Calculated properties

Crystal; Symmetry; Case; Theory; Remark; Magnetic moment per atom [μ_B/atom]; experiment
CuCoFe2(110) slab; #47; 8.3-Å-thick slab; DFT-PBEsol; -; 1.8; -
Cu3PtNi2Ir3; #157; -; DFT-PBEsol; -; 0.2; -
TaVO4; #119; -; r2SCAN+rVV10; -; 0.3; -
Co2Ni3; Immm; (001) surface, 18.4 Å film; DFT (LDA); -; 1.0; -
Ca2FeO3Cl; P4/nmm; sheet, 1 layer; optB88-vdW; -; 0.6; -
FeCl2 (iron dichloride); #136; (100) surface, 14.9-Å-thick slab; DFT (LDA); not the ground state; 1.3; -
PtCo2Ir(100) slab; #119; 3.7-Å-thick slab; DFT-PBEsol; doubtful; 1.2; -
Co (cobalt metal); #225; -; DFT (LDA); -; 1.5; saturation moment per atom = 1.7 μB (fcc, bulk phase value)
NbVO4(100) slab; #44; 7.9-Å-thick slab; DFT-PBE; -; 0.3; -
bcc Fe; Im-3m; (110) surface, 17.7 Å film; DFT-PBEsol; -; 2.2; -
RhCo; R-3m; (10-10) surface, 3.8 Å film; DFT-PBE; -; 1.4; -
CuCrTe2; P-4m2; sheet, 3 layers; DFT (LDA); -; 0.8; -